First-principles data

* single-silanol-terminated (101) surface of α-cristobalite SiO₂ with a hydroxyl density of 4.9 nm⁻², etch step (*CH2)SiF3 + HF(g) + NH3(g) → *CH3 + NH3(g) + SiF4(g) (HF breaking the last Si-C back bond, with NH3 as the proton's relay), computational cell spanning 1.63 nm² in the surface plane: r2SCAN+rVV10 (remark: a proton is already shared or passed in the adsorbed state) zero-point correction ΔE_ZPE to the adsorption energy of the co-adsorbed reactant pair 0.20 eV